Simulation summary

Crystal, Space group, Method, Interband ε2 (0.5 eV), Interband ε2 (0.75 eV), Interband ε2 (1 eV), Interband ε2 (1.25 eV), Interband ε2 (1.5 eV), Interband ε2 (2 eV)
BiPd2Ba2, Immm, r²SCAN+rVV10, 25, 13, 14, 12, 10, 13